Formula	System	Method	Remark	Common logarithm of the forward reaction rate coefficient (per second, from the adsorbed state) at 250 °C
bare W(110) surface	reaction Mo(cht)(CO)3 → Mo(cht)(CO)2* + CO* (Mo(cht)(CO)3 = tricarbonyl(cycloheptatriene)molybdenum) at a full inhibitor layer of butylphosphonic acid (bound by BuPO3H2 → PC4H10O3* + ½ H2; 5.4 per nm²), 10 Pa gas pressure, 1.48 nm² cell	transition-state theory on rev-vdW-DF2//r2SCAN+rVV10	not checked against measurements; a structure isn't fully relaxed; from a constrained structure, not a true saddle; with estimated vibrations	-74.5